r²SCAN gives MgGa6GeP8 (space group I-42m) a D_calc of 3.83 g/cm³ and a crystal binding energy relative to isolated atoms of 3.58 eV atom⁻¹.
r²SCAN predicts that monoclinic Na₂Se₂O₅ (space group P2₁/m) has a D_calc of 3.45 g/cm³, a ΔE vs. competing phases of -36 meV per atom and a crystal binding energy relative to isolated atoms of 3.70 eV atom⁻¹.
r²SCAN gives tetragonal Sc₂ZrRu₂Ag₂ (space group I4/mmm) a D_calc of 8.09 g/cm³, a ΔE vs. competing phases of 9 meV per atom, a crystal binding energy relative to isolated atoms of 5.11 eV atom⁻¹ and a density of states at the Fermi level of 0.32 per eV per atom.
r²SCAN gives tetragonal CaBeGe (space group P4/nmm) a D_calc of 3.62 g/cm³, a ΔE vs. competing phases of 66 meV per atom, a crystal binding energy relative to isolated atoms of 3.70 eV atom⁻¹ and a density of states at the Fermi level of 0.10 per eV per atom.
Measurements on Fe2C (phase not stated) find a density of 7.16 g/cm³ (X-ray density). r²SCAN predicts that eta carbide (Fe₂C) has a D_calc of 7.24 g/cm³, a ΔE vs. competing phases of 199 meV per atom, a crystal binding energy relative to isolated atoms of 5.45 eV atom⁻¹ and a density of states at the Fermi level of 0.53 per eV per atom.
r2SCAN+rVV10 predicts that tetragonal Rb₂Li₄VSbS₈ (space group P4̄2m) has a D_calc of 2.74 g/cm³, a ΔE vs. competing phases of 40 meV per atom and a crystal binding energy relative to isolated atoms of 3.67 eV atom⁻¹.
r²SCAN gives tetragonal PbMg₂O₄ (space group P4₁22) a D_calc of 6.20 g/cm³ and a crystal binding energy relative to isolated atoms of 4.62 eV atom⁻¹.
r2SCAN+rVV10 gives orthorhombic BaLaPdGe (space group Pmmn) a D_calc of 6.53 g/cm³, a crystal binding energy relative to isolated atoms of 4.51 eV atom⁻¹ and a density of states at the Fermi level of 0.651 per eV per atom.
r²SCAN gives monoclinic Ir₄GeAs₃ (space group Pm) a D_calc of 13.95 g/cm³, a ΔE vs. competing phases of 120 meV per atom, a crystal binding energy relative to isolated atoms of 5.38 eV atom⁻¹ and a density of states at the Fermi level of 0.20 per eV per atom.
r²SCAN predicts that rhombohedral Cd₂AlTaO₆ (space group R3) has a D_calc of 7.43 g/cm³, a ΔE vs. competing phases of 25 meV per atom and a crystal binding energy relative to isolated atoms of 5.50 eV atom⁻¹.
r2SCAN+rVV10 gives cubic FeZr₄Ru₃Te₄ (space group P4̄3m) a D_calc of 8.52 g/cm³, a ΔE vs. competing phases of 73 meV per atom and a crystal binding energy relative to isolated atoms of 5.64 eV atom⁻¹.
r²SCAN predicts that orthorhombic TaAgAl (space group Cmme) has a D_calc of 10.41 g/cm³, a ΔE vs. competing phases of 68 meV per atom, a crystal binding energy relative to isolated atoms of 4.96 eV atom⁻¹ and a density of states at the Fermi level of 0.33 per eV per atom.
r2SCAN+rVV10 predicts that Zn3SeO4F4 (space group P2/m) has a D_calc of 5.38 g/cm³ and a crystal binding energy relative to isolated atoms of 3.62 eV atom⁻¹.
r²SCAN gives orthorhombic ZrTa₂C₃ (space group Immm) a D_calc of 11.60 g/cm³, a ΔE vs. competing phases of 11 meV per atom, a crystal binding energy relative to isolated atoms of 8.22 eV atom⁻¹ and a density of states at the Fermi level of 0.27 per eV per atom.
r²SCAN gives LaAg5 (space group P6/mmm) a D_calc of 8.84 g/cm³, a ΔE vs. competing phases of 36 meV per atom, a crystal binding energy relative to isolated atoms of 3.21 eV atom⁻¹ and a density of states at the Fermi level of 0.52 per eV per atom.
When ZnS (phase not stated) is measured, the density is 4.088 g/cm³ (single crystal, 300 K) and the cohesive energy is 3.16 eV per atom. r²SCAN gives ZnS (space group Pa-3) a D_calc of 4.46 g/cm³, a ΔE vs. competing phases of 151 meV per atom and a crystal binding energy relative to isolated atoms of 3.04 eV atom⁻¹.